First-principles data

HSE06 + Boltzmann transport with a constant mean free path run on half-Heusler CuMgSn, r2SCAN-relaxed structure (remark: not checked against measurements) finished: transverse orbital magnetoresistance Δρ/ρ (averaged over three axes, with field times mean free path at 100 T nm) = 0.80 %, transverse orbital magnetoresistance Δρ/ρ (averaged over three axes, with field times mean free path at 1000 T nm) = 23 %, longitudinal orbital magnetoresistance Δρ/ρ (averaged over three axes, with field times mean free path at 100 T nm) = 0.85 %, longitudinal orbital magnetoresistance Δρ/ρ (averaged over three axes, with field times mean free path at 1000 T nm) = 19 %